With DFT (PBE), we obtain for LaNiB in P213 a ρ of 7.12 g cm⁻³, a signed distance to the hull of all other phases (positive above) of 120 meV per atom, a cohesive energy E_c of 5.39 eV per atom and a DOS(E_F) of 0.40 per eV per atom.
Calculations on HgNiS2 in C2/m with r2SCAN+rVV10 yield a ρ of 6.96 g cm⁻³, a signed distance to the hull of all other phases (positive above) of 50 meV per atom and a cohesive energy E_c of 3.28 eV per atom.
With DFT (r2SCAN), we obtain for RbAgO in I4/mmm a ρ of 4.75 g cm⁻³ and a cohesive energy E_c of 3.01 eV per atom.
With DFT (r2SCAN), we obtain for GdIr2 in P63/mmc a ρ of 16.65 g cm⁻³, a signed distance to the hull of all other phases (positive above) of 11 meV per atom, a cohesive energy E_c of 6.91 eV per atom and a DOS(E_F) of 0.22 per eV per atom.
Calculations on Hg4ReO4 in Fddd with DFT (r2SCAN) yield a ρ of 7.70 g cm⁻³, a signed distance to the hull of all other phases (positive above) of 32 meV per atom, a cohesive energy E_c of 3.23 eV per atom and a DOS(E_F) of 0.08 per eV per atom.
Calculations on Na3Co(BO3)2 in P-1 with DFT (PBEsol) yield a ρ of 3.43 g cm⁻³.
Calculations on SrPb4S5 in R-3m with r2SCAN+rVV10 yield a ρ of 6.75 g cm⁻³, a signed distance to the hull of all other phases (positive above) of 14 meV per atom and a cohesive energy E_c of 4.00 eV per atom.
With r2SCAN+rVV10, we obtain for BaPdF4 in P42/mmc a ρ of 4.46 g cm⁻³, a signed distance to the hull of all other phases (positive above) of 64 meV per atom and a cohesive energy E_c of 4.48 eV per atom. Experiment gives BaPdF4 (KBrF4 type, I4/mcm) a density of 5.17 g/cm³ (pycnometry).
With DFT (r2SCAN), we obtain for Ag3Zr2F14 in C2/m a ρ of 4.45 g cm⁻³ and a cohesive energy E_c of 4.43 eV per atom.
With r2SCAN+rVV10, we obtain for CsBaBi in P63/mmc a ρ of 6.15 g cm⁻³ and a cohesive energy E_c of 2.79 eV per atom.
Calculations on Zn2SiTe4 in I-4 with DFT (r2SCAN) yield a ρ of 5.34 g cm⁻³, a signed distance to the hull of all other phases (positive above) of 21 meV per atom and a cohesive energy E_c of 2.73 eV per atom.
Calculations on FeAsO4 in I41md with DFT (r2SCAN) yield a ρ of 5.50 g cm⁻³, a signed distance to the hull of all other phases (positive above) of 64 meV per atom and a cohesive energy E_c of 4.54 eV per atom. In experiments on FeAsO4 (monoclinic, P21/c), the density is 4.32 g/cm³ (single crystal, specific gravity).
With r2SCAN+U, we obtain for FeB2O4 in R-3 a ρ of 3.89 g cm⁻³ and a signed distance to the hull of all other phases (positive above) of 93 meV per atom.
With DFT (r2SCAN), we obtain for Cs2KCr3F12 in R-3m a ρ of 3.89 g cm⁻³, a signed distance to the hull of all other phases (positive above) of -5 meV per atom and a cohesive energy E_c of 4.45 eV per atom.
Calculations on CuMn2F6 in P2 with r2SCAN+U yield a ρ of 4.29 g cm⁻³ and a signed distance to the hull of all other phases (positive above) of 29 meV per atom.
With r2SCAN+rVV10, we obtain for K3Mg2PCl4 in R-3m a ρ of 2.06 g cm⁻³, a signed distance to the hull of all other phases (positive above) of 51 meV per atom and a cohesive energy E_c of 3.39 eV per atom.
Calculations on Hf3N4 in Fd-3m with DFT (PBE) yield a ρ of 10.47 g cm⁻³, a signed distance to the hull of all other phases (positive above) of 12 meV per atom and a cohesive energy E_c of 7.34 eV per atom. Experimentally, Hf3N4 (cubic (c-Hf3N4), I-43d) has a density of 13.06 g/cm³.
Calculations on USiS in P4/nmm with DFT (r2SCAN) yield a ρ of 8.14 g cm⁻³, a signed distance to the hull of all other phases (positive above) of 52 meV per atom, a cohesive energy E_c of 5.52 eV per atom and a DOS(E_F) of 1.02 per eV per atom. In the lab, it shows a density of 8.42 g/cm³ (tetragonal, calculated from X-ray cell).
Calculations on VRe2C2 in Cmcm with DFT (r2SCAN) yield a ρ of 13.97 g cm⁻³, a signed distance to the hull of all other phases (positive above) of 367 meV per atom, a cohesive energy E_c of 6.92 eV per atom and a DOS(E_F) of 0.42 per eV per atom.
With DFT (r2SCAN), we obtain for Tl2ThF6 in P-62m a ρ of 7.98 g cm⁻³, a signed distance to the hull of all other phases (positive above) of 0 meV per atom and a cohesive energy E_c of 5.06 eV per atom.
Calculations on Sr3Cr2W2O12 in P-4m2 with DFT (r2SCAN) yield a ρ of 6.60 g cm⁻³, a signed distance to the hull of all other phases (positive above) of 23 meV per atom and a cohesive energy E_c of 6.06 eV per atom.
With DFT (r2SCAN), we obtain for MgBe2H6 in C2/c a ρ of 1.03 g cm⁻³, a signed distance to the hull of all other phases (positive above) of 17 meV per atom and a cohesive energy E_c of 2.72 eV per atom.
With r2SCAN+rVV10, we obtain for TlF in P63/m a ρ of 7.90 g cm⁻³ and a cohesive energy E_c of 3.44 eV per atom. Experimentally, TlF (Pbcm) has a density of 8.23 g/cm³ (277 K) and a cohesive energy of 582 kJ/mol (heats of formation).
Calculations on NiF2 in P-3m1 with r2SCAN+U+rVV10 yield a ρ of 4.71 g cm⁻³. As measured, NiF2 (tetragonal, P42/mnm) has a density of 4.7 g/cm³.